Simulation summary

Calculations on Fe2ZnC (R3m) with r2SCAN yield a second-order elastic constant C11 of 311 GPa, a second-order elastic constant C12 of 93.1 GPa, a second-order elastic constant C13 of 109 GPa, a second-order elastic constant C33 of 297 GPa, a second-order elastic constant C44 of 91.3 GPa and a second-order elastic constant C14 of -5.4 GPa.

Calculations on MgZr6In (Pm-3) with r2SCAN yield a second-order elastic constant C11 of 180 GPa, a second-order elastic constant C12 of 48.2 GPa and a second-order elastic constant C44 of 41.0 GPa.

With r2SCAN, we obtain for Ca3Cu2Ga7 (R-3m) a second-order elastic constant C11 of 122 GPa, a second-order elastic constant C12 of 38.2 GPa, a second-order elastic constant C13 of 39.5 GPa, a second-order elastic constant C33 of 140 GPa, a second-order elastic constant C44 of 45.9 GPa and a second-order elastic constant C14 of -4.6 GPa.

With r²SCAN+U, we obtain for Zn2Cr5(PO4)6 (P-1) a second-order elastic constant C44 of 83.2 GPa, a second-order elastic constant C55 of 56.2 GPa, a second-order elastic constant C66 of 59.9 GPa, a second-order elastic constant C14 of -14.2 GPa, a second-order elastic constant C15 of -12.8 GPa and a second-order elastic constant C16 of 1.0 GPa.

With r²SCAN+U, we obtain for MnSnO3 (R3c) a second-order elastic constant C11 of 311 GPa, a second-order elastic constant C12 of 147 GPa, a second-order elastic constant C13 of 121 GPa, a second-order elastic constant C33 of 243 GPa, a second-order elastic constant C44 of 83.2 GPa and a second-order elastic constant C14 of 0.7 GPa.

With r2SCAN, we obtain for La2PdSn (Amm2) a second-order elastic constant C11 of 85.0 GPa, a second-order elastic constant C12 of 51.8 GPa, a second-order elastic constant C13 of 43.8 GPa, a second-order elastic constant C22 of 90.0 GPa, a second-order elastic constant C23 of 46.9 GPa and a second-order elastic constant C33 of 78.9 GPa.

Calculations on antimony trisulfate (Sb2(SO4)3) (P21/c) with r2SCAN yield a second-order elastic constant C11 of 77.9 GPa, a second-order elastic constant C12 of -2.7 GPa, a second-order elastic constant C13 of 18.1 GPa, a second-order elastic constant C22 of 53.2 GPa, a second-order elastic constant C23 of 13.6 GPa and a second-order elastic constant C33 of 53.6 GPa.

With r²SCAN+U, we obtain for lithium cobalt arsenate (LiCoAsO4) (Pnma) a second-order elastic constant C44 of 35.9 GPa, a second-order elastic constant C55 of 49.0 GPa and a second-order elastic constant C66 of 44.8 GPa.

Calculations on Bi2MnF8 (C2/m) with r²SCAN+U yield a second-order elastic constant C46 of 8.4 GPa.

With r2SCAN, we obtain for Ti4ZnGa5 (P4/m) a second-order elastic constant C16 of -0.5 GPa.

Calculations on Ba2Mn2S5 (C2/m) with r2SCAN yield a second-order elastic constant C11 of 65.6 GPa, a second-order elastic constant C12 of 37.1 GPa, a second-order elastic constant C13 of 30.4 GPa, a second-order elastic constant C22 of 88.6 GPa, a second-order elastic constant C23 of 30.6 GPa and a second-order elastic constant C33 of 86.7 GPa.

Calculations on Ca3P6O6N8 (P-3) with r2SCAN yield a second-order elastic constant C11 of 189 GPa, a second-order elastic constant C12 of 85.8 GPa, a second-order elastic constant C13 of 41.4 GPa, a second-order elastic constant C33 of 160 GPa, a second-order elastic constant C44 of 34.8 GPa and a second-order elastic constant C14 of 22.4 GPa.

Calculations on Ag3ScF6 (P6322) with r2SCAN (remark: elastically unstable) yield a second-order elastic constant C11 of 47.3 GPa, a second-order elastic constant C12 of 55.4 GPa, a second-order elastic constant C13 of 61.0 GPa, a second-order elastic constant C33 of 92.4 GPa and a second-order elastic constant C44 of 11.7 GPa.

Calculations on Ba3Ir4Zn4 (I-43m) with r2SCAN yield a second-order elastic constant C11 of 128 GPa, a second-order elastic constant C12 of 59.4 GPa and a second-order elastic constant C44 of 47.0 GPa.

Calculations on Ta5Nb5Si6 (Cm) with r2SCAN yield a second-order elastic constant C11 of 411 GPa, a second-order elastic constant C12 of 116 GPa, a second-order elastic constant C13 of 138 GPa, a second-order elastic constant C22 of 355 GPa, a second-order elastic constant C23 of 116 GPa and a second-order elastic constant C33 of 409 GPa.

Calculations on NaHSO4·H2O (Cc) with r2SCAN yield a second-order elastic constant C44 of 15.3 GPa, a second-order elastic constant C55 of 15.1 GPa, a second-order elastic constant C66 of 13.1 GPa, a second-order elastic constant C15 of 8.0 GPa, a second-order elastic constant C25 of -5.0 GPa and a second-order elastic constant C35 of -6.4 GPa.